formula  case  method  remark  electric quadrupole coupling constant C_Q of the O-17 nucleus [MHz]
reduced-density amorphous InGaZnO4 (ρ = 4.75 g cm⁻³)  O atom (bonded to 2 Ga and 1 Zn; 3.91 Å from the defect) at interstitial H (charge -1; as H on metal; nearest metals Ga at 1.6 Å, In at 2.6 Å, Zn at 2.7 Å, In at 3.4 Å and Ga at 3.6 Å)  HSE06 on r2SCAN geometries  such values missed their lab check; a learned potential made the glass; usually not the lowest form at this charge  -5.21